First-principles data

Q: What does r²SCAN+rVV10 give for the reaction Ru(tmm)(CO)3 → C7H5O3Ru* + H* (by C-H scission; Ru(tmm)(CO)3 = tricarbonyl(trimethylenemethane)ruthenium) at a full inhibitor layer of 1-hexyne (bound by BuCCH → C6H9* + ½ H2; 6.3 per nm²) on Ru (0001), bare (in-plane cell area 1.57 nm²) (remark: not checked against measurements; a structure isn't fully relaxed; from a constrained structure, not a true saddle)?
A: The transition-state energy (relative to the separated reactants) is 7.88 eV, the activation barrier (from the adsorbed state) is 8.26 eV and the shift of the transition-state energy by the inhibitor (inhibited less uninhibited surface, each at its best site) is 11.51 eV.

Task: estimate the HSE06 on r²SCAN geometries result for an O atom (bonded to 1 In and 2 Zn; 3.83 Å from the defect) at an O vacancy holding one H (charge +1; as H on metal; the missing O was bonded to 1 In, 1 Ga and 2 Zn; nearest metals Zn at 1.7 Å, Zn at 1.9 Å, Ga at 2.2 Å, In at 2.5 Å and Zn at 3.1 Å) in reduced-density amorphous InGaZnO4 (ρ = 4.75 g cm⁻³) (remark: such values missed their lab check; a learned potential made the glass).
Answer: quadrupole coupling C_Q of ¹⁷O -3.98 MHz

Q: What does scalar-relativistic r²SCAN give for a single gas-phase pair of neutral Ne and La atoms (lowest electronic state found, unrestricted calculation)?
A: The expectation value of S² (1.8 Å apart) is 0.93, the expectation value of S² (2 Å apart) is 1.51, the expectation value of S² (2.2 Å apart) is 1.53, the expectation value of S² (2.4 Å apart) is 1.56, the expectation value of S² (2.6 Å apart) is 1.57 and the expectation value of S² (2.8 Å apart) is 3.75.

Q: What does r²SCAN+rVV10 give for the reaction [C6H4N3]* + HfCp(NMe2)3 → NMe2* + [C6H4N3]Hf(C5H5)(NMe2)2 (HfCp(NMe2)3 = (cyclopentadienyl)tris(dimethylamido)hafnium) at a full inhibitor layer of benzotriazole (bound by benzotriazole + NH2* → C6H4N3* + NH3; 3.4 per nm²), less one molecule per cell, on amorphous Si3N4 with surface densities of 4.3 NH2 and 4.3 NH per nm² (in-plane cell area 1.16 nm²) (remark: not checked against measurements; its edge-sharing tetrahedra may be unusually reactive; one patch of a glass that a learned potential made; the slab has a lower form)?
A: The transition-state energy (relative to the separated reactants) is 1.40 eV, the activation barrier (from the adsorbed state) is 2.39 eV, the reaction energy (from the separated reactants to the adsorbed products) is -1.83 eV and the reaction energy (from the separated reactants to the separated products) is -0.74 eV.

Task: estimate the ωB97X-D3(BJ) result for gaseous triazole (name: 1,2,4-triazole).
Answer: zero-point energy 1.651 eV, lowest harmonic wavenumber 575 cm-1 and highest harmonic wavenumber 3693 cm-1

Task: estimate the HSE06 on r²SCAN geometries result for an ordered alloy with arsenic at a site fraction x = 1/16 on the silicon sublattice of elemental silicon [Fd-3m, No. 227] (neutral Si15As supercell, space group F-43m, uniaxial tension along [111], all other stress components relaxed) (remark: not checked against measurements; earlier instabilities weren't tested).
Answer: ideal tensile strength (estimated at r2SCAN's peak strain) 18.4 GPa

Task: estimate the transition-state theory on HSE06-D3(BJ)//r²SCAN+rVV10 result for the reaction O-TaCl4* + Si2H6 → O-TaHCl3* + SiH2(SiH3)Cl (ligand swap with a co-reactant; following O-H* + TaCl5 → O-TaCl4* + HCl; the grafted Ta is bonded to one O and one OH of the surface) on hydroxylated (101) surface of α-cristobalite SiO2, 4.9 OH nm⁻², all single silanols (in-plane supercell area 1.63 nm²) (remark: not checked against measurements).
Answer: log10 of the rate of crossing the barrier in s⁻¹ (from the gas at 1 Torr, per free site, 100 °C) -4.6, log10 of the rate of crossing the barrier in s⁻¹ (from the gas at 1 Torr, per free site, 200 °C) -3.3, log10 of the rate of crossing the barrier in s⁻¹ (from the gas at 1 Torr, per free site, 300 °C) -2.4, log10 of the rate of crossing the barrier in s⁻¹ (from the gas at 1 Torr, per free site, 400 °C) -1.7, log10 of the rate constant of crossing the barrier in s⁻¹ (from the adsorbed state, 100 °C) -1.9 and log10 of the rate constant of crossing the barrier in s⁻¹ (from the adsorbed state, 200 °C) 1.0

Task: estimate the TASK result for an As vacancy near the interface of Al2O3 on cation-terminated In0.5Ga0.5As(001) (1.9 Å into the In0.5Ga0.5As from interface 2, the lower cation-terminated (001) face of In0.5Ga0.5As against Al2O3, at a site bonded to 2 Ga + 2 In) (remark: one site in one model; one charge is only metastable; includes a wider rearrangement of the stack; the same calculation in HSE06 missed its lab check).
Answer: transition level above valence band of In0.5Ga0.5As (-1/-2) 1.54 eV